Relaxed structures from a DFT study of these cases:
- an O vacancy with added H near the interface of SiO2 on the polar faces of GaN
- an O vacancy near the interface of SiO2 on the polar faces of GaN

They can include metastable forms and reference structures, such as a clean host or a free molecule. Learned potentials proposed many of the starting structures, and made any amorphous part.

A periodic cell (Ga79H7N75O72Si33, charge +3), relaxed in r2SCAN:
266
Lattice="11.4786 0 0 -0.4415 11.4701 0 0.483 -0.349 25.1699" pbc="T T T"
N 2.292 8.85 0.441
N 8.453 7.205 0.506
N 4.596 11.115 0.581
N 9.383 4.181 0.691
N 6.251 4.887 0.743
N 3.23 5.736 0.694
N 0.118 6.474 0.706
N 5.409 8.026 0.662
N 1.013 3.464 0.841
N 10.7 9.558 0.827
N 7.719 10.364 0.835
N 1.873 0.447 0.871
N 10.318 1.189 0.901
N 7.199 1.927 0.89
N 4.111 2.724 0.969
Ga 8.019 5.432 1.248
Ga 1.882 7.057 1.238
Ga 10.251 7.728 1.228
Ga 4.072 9.355 1.189
Ga 3.717 0.879 1.313
Ga 11.125 4.733 1.341
Ga 5.002 6.215 1.341
Ga 7.196 8.557 1.302
Ga 1.016 10.081 1.322
Ga 6.753 0.115 1.361
Ga 8.979 2.429 1.417
Ga 2.766 4 1.411
Ga 0.562 1.704 1.498
Ga 5.885 3.186 1.51
Ga 9.452 10.891 1.477
N 8.072 5.487 3.248
N 1.907 7.04 3.23
N 10.258 7.769 3.232
N 4.099 9.314 3.208
N 6.761 0.116 3.34
N 3.685 0.883 3.321
N 11.157 4.713 3.311
N 4.998 6.255 3.295
N 7.198 8.533 3.269
N 1.025 10.062 3.288
N 0.59 1.672 3.425
N 8.962 2.428 3.382
N 5.882 3.182 3.432
N 2.776 3.971 3.356
N 9.424 10.841 3.413
Ga 1.922 0.372 3.941
Ga 9.386 4.228 3.935
Ga 6.326 4.99 3.941
Ga 3.227 5.765 3.904
Ga 0.131 6.516 3.862
Ga 8.516 7.253 3.902
Ga 5.422 8.046 3.886
Ga 2.358 8.806 3.896
Ga 10.744 9.532 3.918
Ga 7.644 10.31 3.942
Ga 4.552 11.075 3.924
Ga 10.297 1.163 4.004
Ga 7.205 1.894 3.988
Ga 4.095 2.671 3.964
Ga 1.012 3.468 3.974
N 1.913 0.371 5.923
N 7.204 1.9 5.949
N 4.105 2.676 5.937
N 1.02 3.448 5.926
N 9.392 4.218 5.905
N 6.324 4.983 5.904
N 3.249 5.75 5.862
N 0.148 6.512 5.851
N 8.525 7.259 5.89
N 5.444 8.037 5.889
N 2.366 8.812 5.877
N 10.757 9.548 5.888
N 7.657 10.309 5.929
N 4.566 11.076 5.916
N 10.308 1.146 5.973
Ga 6.774 0.115 6.526
Ga 3.677 0.882 6.512
Ga 0.609 1.661 6.539
Ga 8.972 2.429 6.526
Ga 5.883 3.201 6.516
Ga 2.785 3.983 6.5
Ga 11.167 4.727 6.478
Ga 8.073 5.482 6.537
Ga 5.001 6.245 6.51
Ga 1.928 7.017 6.457
Ga 10.298 7.777 6.487
Ga 7.211 8.528 6.52
Ga 4.123 9.298 6.52
Ga 1.028 10.061 6.524
Ga 9.438 10.81 6.52
N 11.167 4.714 8.435
N 1.966 7.013 8.4
N 6.79 0.116 8.526
N 3.685 0.878 8.502
N 8.973 2.412 8.491
N 5.885 3.203 8.492
N 2.777 3.995 8.458
N 8.064 5.466 8.523
N 5.018 6.229 8.493
N 10.304 7.785 8.46
N 7.231 8.527 8.546
N 4.14 9.296 8.542
N 1.026 10.061 8.525
N 9.458 10.798 8.511
N 0.629 1.658 8.551
Ga 4.09 2.713 9.023
Ga 0.197 6.508 8.958
Ga 1.943 0.352 9.13
Ga 10.302 1.133 9.055
Ga 7.203 1.931 9.09
Ga 1.03 3.495 9.079
Ga 9.418 4.2 9.086
Ga 3.251 5.752 9.14
Ga 8.579 7.223 9.092
Ga 5.458 7.979 9.083
Ga 2.334 8.76 9.084
Ga 7.7 10.33 9.094
Ga 4.577 11.103 9.074
Ga 6.3 4.963 9.197
Ga 10.763 9.522 9.191
N 0.269 6.52 10.831
N 4.043 2.732 10.93
N 10.325 1.12 11.013
N 9.416 4.19 11.036
N 2.369 8.771 11.049
N 7.188 1.913 11.076
N 0.989 3.506 11.116
N 3.282 5.754 11.081
N 8.575 7.211 11.121
N 7.731 10.326 11.141
N 6.261 4.932 11.241
N 5.482 7.995 11.166
N 10.792 9.47 11.241
N 4.582 11.104 11.167
N 1.964 0.373 11.253
Ga 0.596 1.688 11.39
Ga 7.275 8.517 11.409
Ga 4.118 9.276 11.362
Ga 6.836 0.136 11.612
Ga 3.752 1.017 11.641
Ga 8.997 2.419 11.635
Ga 11.147 4.857 11.565
Ga 5.779 3.1 11.671
Ga 10.411 7.583 11.658
Ga 2.788 4.002 11.765
Ga 8.065 5.398 11.753
Ga 1.93 6.968 11.762
Ga 9.53 10.835 11.794
Ga 1.097 9.995 11.869
Ga 4.948 6.224 11.962
O 10.665 6.068 13.027
O 4.991 2.01 13.207
H 2.815 3.881 13.294
H 1.748 6.899 13.277
O 8.895 2.137 13.409
O 8.227 5.332 13.544
O 1.426 9.725 13.63
H 5.24 10.797 13.568
O 6.161 11.114 13.57
O 9.704 11.224 13.563
O 4.85 6.488 13.782
Si 9.647 5.62 14.235
Si 9.62 1.057 14.348
Si 5.002 2.5 14.754
O 6.133 3.635 14.871
O 10.213 4.324 14.992
O 3.15 8.092 14.968
Si 2.254 9.438 14.956
O 3.382 10.687 15.029
Si 3.986 6.696 15.144
Si 6.942 0.041 15.174
O 9.625 6.898 15.232
O 8.393 0.545 15.34
O 10.741 1.75 15.27
O 2.964 5.426 15.321
O 3.598 2.824 15.433
O 5.6 1.082 15.592
O 1.069 3.536 15.706
Si 10.975 3.233 15.908
Si 2.579 4.009 16.001
O 7.431 5.833 16.014
O 5.814 10.332 16.025
Si 6.831 4.33 16.188
Si 4.358 11.059 16.235
O 1.427 9.562 16.309
Si 8.561 6.949 16.446
O 4.842 6.829 16.55
O 7.919 3.262 16.701
O 8.15 8.508 16.657
O 10.42 9.907 16.894
O 5.634 4.459 17.267
O 10.381 3.255 17.428
Si 8.961 9.617 17.544
O 2.713 4.088 17.578
Si 0.414 9.638 17.557
O 8.005 10.908 17.724
O 3.812 11.098 17.686
Si 5.308 5.948 17.872
O 9.18 6.468 17.853
Si 8.859 3.158 18.043
O 0.471 8.224 18.347
O 0.854 10.863 18.538
O 6.667 6.409 18.664
O 8.561 1.778 18.814
O 4.106 5.831 18.933
Si 7.961 0.294 19.031
Si 2.765 4.908 18.967
O 6.355 0.279 19.062
O 8.425 4.346 19.058
O 1.479 5.869 19.128
Si 8.202 5.957 19.06
O 9.319 9.171 19.054
Si 4.79 -0.043 19.234
O 4.03 1.33 19.546
Si 0.985 7.335 19.609
Si 1.129 -0.09 20.085
O 2.83 3.757 20.076
O 3.993 10.104 20.087
O 2.266 8.083 20.247
O 1.578 1.451 20.32
Si 9.384 10.096 20.402
O 8.07 11.046 20.374
Si 3.02 2.21 20.474
O 8.642 6.605 20.453
O 10.622 11.131 20.474
O 11.254 7.126 20.675
Si 2.817 9.409 20.99
O 1.619 10.496 21.062
Si 9.792 7.354 21.324
O 9.491 8.941 21.505
O 3.766 2.284 21.896
O 5.365 0.131 22.269
O 3.218 8.984 22.501
O 9.671 6.741 22.837
Si 4.785 1.502 22.866
O 5.725 8.971 23.359
O 4.955 4.527 23.453
O 11.072 4.563 23.522
O 2.34 5.024 23.541
O 1.126 7.618 23.494
O 9.772 2.212 23.611
O 5.995 2.257 23.642
O 8.369 4.413 23.625
O 6.969 6.566 23.637
O 1.141 1.186 23.731
Ga 5.595 10.717 23.71
O 7.784 -0.248 23.781
O 4.256 6.938 23.79
O 8.313 8.632 23.83
Si 2.264 8.689 23.803
O 9.911 10.651 23.815
Ga 0.77 5.869 23.908
Si 8.523 7.045 23.937
O 1.561 10.165 23.905
O 3.734 0.897 24.013
Si 9.794 3.755 24.03
Ga 6.608 4.028 23.962
Ga 10.866 0.889 24.09
Si 3.787 5.393 24.058
Si 5.73 7.573 24.053
Si 8.442 10.17 24.23
Si 2.291 0.236 24.281
H 7.653 1.55 25.033
H 1.504 3.052 24.987
H 11.139 9.338 24.98
H 4.712 2.411 25.126

A periodic cell (Ga79H7N75O72Si33, charge +3), relaxed in r2SCAN:
266
Lattice="11.4786 0 0 -0.4415 11.4701 0 0.483 -0.349 25.1699" pbc="T T T"
N 2.3 8.855 0.436
N 8.458 7.209 0.509
N 4.602 11.123 0.584
N 9.39 4.187 0.695
N 6.256 4.892 0.744
N 3.234 5.741 0.699
N 0.124 6.48 0.71
N 5.414 8.03 0.666
N 1.02 3.47 0.845
N 10.709 9.564 0.827
N 7.726 10.368 0.84
N 1.882 0.456 0.866
N 10.324 1.193 0.903
N 7.207 1.933 0.891
N 4.119 2.731 0.969
Ga 1.888 7.065 1.24
Ga 10.258 7.735 1.232
Ga 4.077 9.362 1.19
Ga 3.723 0.887 1.317
Ga 11.132 4.739 1.346
Ga 8.024 5.436 1.25
Ga 5.007 6.219 1.344
Ga 7.201 8.561 1.305
Ga 1.027 10.088 1.318
Ga 6.76 0.122 1.362
Ga 8.987 2.435 1.42
Ga 2.773 4.005 1.415
Ga 0.569 1.709 1.498
Ga 5.892 3.192 1.511
Ga 9.46 10.896 1.481
N 1.915 7.048 3.232
N 10.267 7.777 3.237
N 4.107 9.321 3.208
N 6.77 0.124 3.341
N 3.692 0.891 3.323
N 11.165 4.721 3.318
N 8.08 5.493 3.252
N 5.006 6.261 3.297
N 7.207 8.539 3.272
N 1.035 10.07 3.287
N 0.599 1.679 3.427
N 8.972 2.435 3.385
N 5.891 3.189 3.433
N 2.784 3.979 3.361
N 9.434 10.848 3.417
Ga 1.93 0.378 3.944
Ga 9.394 4.234 3.94
Ga 6.334 4.997 3.945
Ga 3.234 5.775 3.908
Ga 0.14 6.524 3.867
Ga 8.525 7.26 3.905
Ga 5.43 8.054 3.888
Ga 2.367 8.814 3.899
Ga 10.755 9.54 3.923
Ga 7.654 10.317 3.945
Ga 4.561 11.082 3.924
Ga 10.306 1.171 4.008
Ga 7.215 1.901 3.99
Ga 4.105 2.678 3.967
Ga 1.02 3.474 3.978
N 1.922 0.378 5.928
N 7.217 1.909 5.949
N 4.116 2.686 5.937
N 1.03 3.454 5.931
N 9.402 4.225 5.912
N 6.334 4.992 5.908
N 3.257 5.762 5.867
N 0.16 6.521 5.858
N 8.536 7.266 5.894
N 5.454 8.046 5.888
N 2.377 8.822 5.88
N 10.771 9.555 5.897
N 7.669 10.316 5.931
N 4.576 11.084 5.911
N 10.32 1.155 5.979
Ga 6.782 0.124 6.525
Ga 3.689 0.889 6.512
Ga 0.621 1.667 6.545
Ga 8.981 2.436 6.534
Ga 5.896 3.208 6.519
Ga 2.796 3.993 6.5
Ga 11.177 4.736 6.482
Ga 8.083 5.491 6.542
Ga 5.012 6.257 6.514
Ga 1.94 7.03 6.467
Ga 10.307 7.783 6.491
Ga 7.219 8.535 6.522
Ga 4.135 9.308 6.525
Ga 1.044 10.067 6.532
Ga 9.449 10.818 6.521
N 11.178 4.725 8.44
N 1.978 7.032 8.415
N 6.801 0.126 8.511
N 3.697 0.888 8.492
N 8.987 2.416 8.504
N 5.9 3.211 8.494
N 2.788 4.008 8.455
N 8.076 5.476 8.53
N 5.03 6.243 8.497
N 10.313 7.792 8.469
N 7.239 8.534 8.544
N 4.153 9.309 8.536
N 1.046 10.068 8.543
N 9.474 10.807 8.518
N 0.643 1.664 8.569
Ga 4.1 2.72 9.015
Ga 0.21 6.518 8.965
Ga 1.969 0.361 9.14
Ga 10.317 1.141 9.059
Ga 7.209 1.928 9.103
Ga 1.044 3.508 9.078
Ga 9.429 4.208 9.09
Ga 3.264 5.762 9.142
Ga 8.583 7.235 9.1
Ga 5.464 7.997 9.095
Ga 2.365 8.775 9.112
Ga 7.702 10.34 9.085
Ga 4.592 11.116 9.088
Ga 6.309 4.973 9.196
Ga 10.781 9.527 9.179
N 0.28 6.53 10.841
N 4.048 2.746 10.915
N 9.429 4.192 11.044
N 10.348 1.12 11.05
N 7.198 1.913 11.082
N 1 3.518 11.112
N 3.291 5.766 11.081
N 8.582 7.221 11.139
N 2.409 8.788 11.094
N 7.751 10.337 11.108
N 4.594 11.13 11.116
N 6.268 4.948 11.24
N 5.495 8.014 11.175
N 1.991 0.383 11.28
N 10.812 9.477 11.265
Ga 0.63 1.701 11.386
Ga 7.282 8.54 11.425
Ga 4.162 9.323 11.429
Ga 8.991 2.422 11.624
Ga 11.161 4.863 11.571
Ga 6.826 0.135 11.706
Ga 3.796 1.034 11.67
Ga 5.788 3.111 11.652
Ga 10.417 7.58 11.662
Ga 9.524 10.826 11.693
Ga 2.806 4.011 11.76
Ga 8.071 5.403 11.753
Ga 1.946 6.975 11.773
Ga 1.131 10.003 11.883
Ga 4.955 6.243 11.963
O 10.67 6.059 13.043
O 4.966 2.015 13.17
H 2.809 3.883 13.288
H 1.734 6.886 13.281
O 8.948 2.076 13.4
O 6.369 11.087 13.447
O 8.24 5.279 13.543
O 1.243 9.716 13.685
O 9.768 11.233 13.672
O 4.821 6.501 13.781
Si 9.646 5.605 14.243
H 10.344 10.648 14.195
Si 9.535 1.119 14.5
Si 4.994 2.452 14.736
O 6.13 3.587 14.871
Si 6.912 -0.056 14.978
O 10.214 4.318 15.021
O 3.073 8.077 14.953
Si 2.18 9.428 14.965
O 3.269 10.679 15.025
Si 3.944 6.7 15.136
O 9.593 6.892 15.23
O 2.94 5.411 15.307
O 8.332 0.52 15.403
O 10.695 1.747 15.392
O 3.591 2.807 15.413
O 5.573 1.02 15.499
O 1.064 3.509 15.728
O 5.785 10.263 15.888
Si 10.972 3.261 15.977
Si 2.584 3.99 15.993
O 7.393 5.822 15.991
Si 4.36 11.016 16.142
Si 6.807 4.312 16.181
O 1.35 9.525 16.318
Si 8.521 6.928 16.443
O 4.794 6.828 16.547
O 7.92 3.276 16.713
O 8.115 8.486 16.665
O 10.358 9.909 16.866
O 5.607 4.455 17.254
O 10.37 3.303 17.489
O 2.718 4.077 17.569
Si 0.348 9.624 17.567
Si 8.905 9.606 17.554
O 3.865 11.057 17.621
O 7.939 10.88 17.745
O 9.142 6.432 17.845
Si 5.275 5.943 17.861
Si 8.833 3.164 18.073
O 0.401 8.211 18.352
O 0.787 10.855 18.537
O 6.635 6.407 18.652
O 8.556 1.764 18.812
O 4.084 5.819 18.935
Si 7.922 0.291 19.042
Si 2.742 4.897 18.958
O 6.321 0.314 19.1
O 8.374 4.337 19.093
O 1.451 5.858 19.101
Si 8.163 5.95 19.064
O 9.313 9.175 19.054
Si 4.758 -0.051 19.176
O 3.957 1.309 19.461
Si 0.954 7.319 19.598
Si 1.093 -0.1 20.093
O 2.787 3.742 20.064
O 3.951 10.11 20.052
O 2.242 8.071 20.215
O 1.553 1.436 20.337
Si 3.002 2.192 20.442
O 8.614 6.614 20.447
Si 9.358 10.097 20.409
O 8.038 11.036 20.38
O 10.587 11.14 20.492
O 11.234 7.103 20.677
Si 2.793 9.397 20.962
O 1.579 10.464 21.05
Si 9.772 7.348 21.32
O 9.475 8.935 21.503
O 3.802 2.266 21.835
O 5.358 0.113 22.277
O 3.209 8.962 22.468
Si 4.795 1.503 22.846
O 9.658 6.736 22.832
O 5.719 8.974 23.366
O 4.951 4.521 23.462
O 11.074 4.572 23.525
O 2.34 5.03 23.546
O 1.12 7.628 23.501
O 9.776 2.217 23.616
O 6.009 2.257 23.617
O 8.373 4.418 23.63
O 6.967 6.567 23.64
O 1.139 1.189 23.73
Ga 5.601 10.72 23.718
O 7.79 -0.246 23.785
O 4.258 6.938 23.792
O 8.313 8.633 23.835
Si 2.272 8.692 23.789
O 9.916 10.651 23.817
Ga 0.771 5.878 23.912
Si 8.521 7.046 23.941
O 1.593 10.178 23.893
O 3.729 0.941 24.001
Si 9.799 3.76 24.034
Ga 6.611 4.026 23.959
Ga 10.868 0.891 24.091
Si 3.787 5.394 24.064
Si 5.73 7.576 24.058
Si 8.448 10.172 24.235
Si 2.301 0.251 24.276
H 7.663 1.556 25.034
H 1.51 3.061 24.991
H 11.144 9.343 24.98
H 4.711 2.415 25.125

A periodic cell (Ga79H7N75O72Si33, charge +3), relaxed in r2SCAN:
266
Lattice="11.4786 0 0 -0.4415 11.4701 0 0.483 -0.349 25.1699" pbc="T T T"
N 2.293 8.859 0.434
N 8.451 7.216 0.518
N 4.596 11.124 0.578
N 9.382 4.191 0.689
N 6.251 4.896 0.739
N 3.228 5.745 0.694
N 0.117 6.483 0.704
N 5.41 8.035 0.664
N 1.013 3.474 0.839
N 10.703 9.567 0.822
N 7.721 10.372 0.834
N 1.874 0.457 0.863
N 10.319 1.197 0.897
N 7.199 1.937 0.884
N 4.112 2.736 0.965
Ga 8.018 5.439 1.249
Ga 1.881 7.067 1.235
Ga 10.253 7.739 1.23
Ga 4.071 9.364 1.186
Ga 3.717 0.89 1.308
Ga 11.124 4.742 1.34
Ga 5.001 6.223 1.341
Ga 7.194 8.568 1.307
Ga 1.019 10.091 1.317
Ga 6.754 0.126 1.355
Ga 8.98 2.438 1.412
Ga 2.765 4.01 1.411
Ga 0.563 1.714 1.493
Ga 5.885 3.197 1.506
Ga 9.454 10.9 1.475
N 8.072 5.498 3.249
N 1.907 7.052 3.228
N 10.26 7.782 3.232
N 4.098 9.325 3.203
N 6.761 0.129 3.332
N 3.684 0.896 3.314
N 11.157 4.726 3.31
N 4.997 6.266 3.294
N 7.198 8.545 3.27
N 1.026 10.075 3.283
N 0.591 1.685 3.42
N 8.964 2.44 3.376
N 5.882 3.195 3.428
N 2.775 3.984 3.356
N 9.426 10.853 3.409
Ga 1.922 0.384 3.937
Ga 9.387 4.238 3.933
Ga 6.325 5.002 3.939
Ga 3.225 5.779 3.903
Ga 0.131 6.528 3.862
Ga 8.518 7.266 3.901
Ga 5.421 8.059 3.883
Ga 2.357 8.819 3.894
Ga 10.746 9.545 3.918
Ga 7.646 10.324 3.938
Ga 4.552 11.088 3.917
Ga 10.298 1.176 4
Ga 7.207 1.906 3.98
Ga 4.095 2.682 3.959
Ga 1.011 3.48 3.972
N 1.911 0.384 5.918
N 7.207 1.915 5.936
N 4.104 2.691 5.931
N 1.019 3.462 5.925
N 9.395 4.231 5.903
N 6.325 4.997 5.904
N 3.247 5.766 5.864
N 0.149 6.526 5.853
N 8.528 7.274 5.888
N 5.443 8.052 5.885
N 2.365 8.827 5.875
N 10.76 9.562 5.887
N 7.659 10.324 5.919
N 4.565 11.091 5.903
N 10.309 1.162 5.966
Ga 6.774 0.13 6.516
Ga 3.675 0.895 6.505
Ga 0.608 1.673 6.538
Ga 8.971 2.442 6.524
Ga 5.885 3.209 6.507
Ga 2.784 3.996 6.494
Ga 11.168 4.742 6.48
Ga 8.078 5.497 6.529
Ga 5.002 6.263 6.503
Ga 1.926 7.036 6.459
Ga 10.3 7.793 6.488
Ga 7.212 8.546 6.512
Ga 4.122 9.317 6.514
Ga 1.029 10.075 6.527
Ga 9.439 10.826 6.515
N 11.169 4.733 8.441
N 1.962 7.037 8.408
N 6.79 0.133 8.497
N 3.681 0.895 8.487
N 8.973 2.427 8.487
N 5.887 3.211 8.483
N 2.775 4.013 8.454
N 8.072 5.483 8.517
N 5.02 6.251 8.5
N 10.306 7.803 8.464
N 7.229 8.546 8.534
N 4.139 9.318 8.527
N 1.029 10.076 8.531
N 9.463 10.816 8.498
N 0.631 1.673 8.551
Ga 4.088 2.724 9.011
Ga 0.194 6.527 8.968
Ga 1.947 0.369 9.133
Ga 10.302 1.148 9.056
Ga 7.203 1.931 9.097
Ga 1.029 3.507 9.081
Ga 9.42 4.209 9.085
Ga 3.244 5.768 9.117
Ga 8.575 7.247 9.084
Ga 5.456 8.017 9.062
Ga 2.345 8.785 9.097
Ga 7.699 10.358 9.087
Ga 4.584 11.128 9.074
Ga 6.311 4.968 9.155
Ga 10.761 9.546 9.193
N 0.268 6.539 10.849
N 4.036 2.751 10.915
N 10.324 1.138 11.012
N 9.416 4.201 11.039
N 7.186 1.915 11.068
N 0.989 3.521 11.121
N 3.277 5.771 11.077
N 8.567 7.234 11.114
N 2.387 8.791 11.068
N 7.737 10.353 11.087
N 4.58 11.14 11.101
N 6.275 4.936 11.221
N 5.482 8.032 11.192
N 10.788 9.493 11.246
N 1.965 0.389 11.268
Ga 0.591 1.699 11.401
Ga 7.287 8.569 11.407
Ga 4.128 9.344 11.415
Ga 3.767 1.027 11.636
Ga 8.983 2.42 11.642
Ga 11.144 4.869 11.572
Ga 6.822 0.137 11.704
Ga 5.781 3.092 11.653
Ga 8.082 5.419 11.726
Ga 10.4 7.611 11.653
Ga 2.789 4.004 11.761
Ga 4.976 6.242 11.775
Ga 1.926 6.998 11.766
Ga 9.507 10.858 11.8
Ga 1.093 10.011 11.879
O 10.619 6.071 13.034
O 4.982 2.066 13.184
H 2.826 3.93 13.291
H 1.787 6.852 13.282
O 8.907 2.191 13.422
O 6.296 11.091 13.442
O 8.149 5.408 13.537
O 1.403 9.645 13.631
O 9.679 11.257 13.566
O 5.014 6.445 13.946
Si 9.593 5.627 14.235
H 5.908 6.165 14.224
Si 9.561 1.07 14.373
Si 4.987 2.462 14.755
O 6.087 3.636 14.936
O 3.205 8.073 14.932
Si 6.941 -0.035 14.963
O 10.148 4.328 14.995
Si 2.235 9.409 14.964
O 3.283 10.677 15.087
O 10.705 1.758 15.291
O 2.979 5.417 15.322
Si 3.955 6.703 15.312
O 9.558 6.885 15.254
O 8.338 0.574 15.364
O 3.567 2.81 15.413
O 5.571 1.043 15.515
O 1.034 3.576 15.692
Si 10.938 3.243 15.906
O 5.821 10.291 15.895
Si 2.559 3.983 15.994
O 7.334 5.822 16.018
Si 4.399 11.036 16.169
Si 6.799 4.287 16.262
O 1.378 9.374 16.302
Si 8.501 6.916 16.471
O 4.805 6.809 16.69
O 8.084 8.464 16.697
O 7.918 3.264 16.76
O 10.382 9.835 16.911
O 10.383 3.276 17.443
O 5.615 4.422 17.354
O 2.717 4.095 17.564
Si 0.383 9.562 17.555
Si 8.916 9.576 17.564
O 7.986 10.877 17.748
O 3.912 11.043 17.652
O 9.131 6.393 17.855
Si 5.297 5.89 18
Si 8.878 3.134 18.087
O 0.424 8.182 18.403
O 0.864 10.811 18.487
O 8.607 1.742 18.837
O 6.661 6.354 18.76
Si 2.728 4.858 18.988
O 4.085 5.764 19.037
O 6.364 0.303 19.122
Si 7.965 0.272 19.054
O 8.44 4.3 19.129
O 1.451 5.828 19.126
Si 8.212 5.908 19.115
O 9.261 9.102 19.069
Si 4.805 -0.073 19.206
O 3.995 1.281 19.494
Si 0.99 7.295 19.638
Si 1.125 -0.159 20.043
O 2.753 3.682 20.06
O 3.996 10.081 20.072
O 2.307 8.02 20.229
O 1.568 1.375 20.318
Si 9.371 10.05 20.398
O 8.067 11.011 20.395
O 10.613 11.078 20.409
Si 3.003 2.144 20.451
O 8.683 6.573 20.485
O 11.291 7.083 20.739
Si 2.828 9.365 20.967
O 1.592 10.406 21.019
Si 9.822 7.331 21.36
O 9.52 8.916 21.518
O 3.783 2.256 21.853
O 5.355 0.113 22.276
O 3.22 8.96 22.486
Si 4.792 1.498 22.853
O 9.688 6.736 22.876
O 5.728 8.972 23.358
O 4.947 4.518 23.458
O 11.079 4.558 23.521
O 2.337 5.039 23.537
O 1.116 7.631 23.5
O 9.769 2.215 23.613
O 6.005 2.257 23.619
O 8.369 4.414 23.62
O 6.974 6.57 23.642
O 1.14 1.194 23.724
Ga 5.598 10.716 23.715
O 7.785 -0.242 23.782
O 4.266 6.936 23.789
O 8.314 8.639 23.829
Si 2.265 8.695 23.794
O 9.913 10.656 23.81
Ga 0.764 5.878 23.906
O 1.583 10.181 23.885
O 3.731 0.93 24.009
Si 9.794 3.759 24.028
Ga 6.608 4.027 23.956
Si 8.524 7.054 23.954
Ga 10.868 0.895 24.086
Si 3.786 5.396 24.058
Si 5.734 7.577 24.055
Si 8.445 10.178 24.229
Si 2.295 0.251 24.274
H 7.654 1.56 25.027
H 1.503 3.064 24.984
H 11.139 9.344 24.974
H 4.704 2.423 25.121
